{"compound": "rhombohedral LaHfP2", "space_group": "No. 166", "method": "HSE06 hybrid DFT", "lowest optical phonon at the zone centre (negative if imaginary) [cm⁻¹]": 105.5}
{"compound": "rhombohedral B5P2As2Sb", "space_group": "No. 160", "method": "PET-MAD-S 1.6 (machine-learned potential)", "lowest optical phonon at the zone centre (negative if imaginary) [cm⁻¹]": 85.54, "mean lattice thermal conductivity at 300 K [W/(m K)]": 188.8, "lattice thermal conductivity across the c axis at 300 K [W/(m K)]": 244.9, "lattice thermal conductivity along the c axis at 300 K [W/(m K)]": 76.62, "mean lattice thermal conductivity at 300 K with a single isotope of each element [W/(m K)]": 209.5}